The (11-20) face of rhombohedral Rb2O [R-3m] (slab thickness = 6.3 Å) was studied in PBEsol (remark: doubtful: the cells may differ in a second way, such as a distortion that only some of them made, so their differences needn't come from the stated change), where its theoretical minimum direct band gap equals 0.569 eV. The (010) surface of GeSi5 [P2/c] (10.9 Å film, hydrogen-capped) was studied in r²SCAN+rVV10, where its theoretical minimum direct band gap equals 1.367 eV. The (001) surface of Ba2SeTe [Pmmn] (9.6 Å film) was studied in HSEsol, where its theoretical minimum direct band gap equals 2.392 eV. Within TM, the (010) surface of MgCdSeTe [Cc] (13.2 Å film) is found to have a theoretical minimum direct band gap of 2.053 eV. Within HSE06, the (010) face of orthorhombic CdHg2Zn2Se5 [Imm2] (slab thickness = 4.2 Å) is found to have a theoretical minimum direct band gap of 2.196 eV. The (11-20) face of hexagonal SrPdTe [P-6m2] (slab thickness = 6.9 Å) was studied in sX-LDA, where its theoretical minimum direct band gap equals 0.955 eV. The (010) face of orthorhombic MgCdSSe [Pmc21] (slab thickness = 21.5 Å) was studied in HSE06, where its theoretical minimum direct band gap equals 2.676 eV. The (111) face of cubic Cs2CeCl6 [Fm-3m] (slab thickness = 6.1 Å) was studied in HSE06, where its theoretical minimum direct band gap equals 3.541 eV.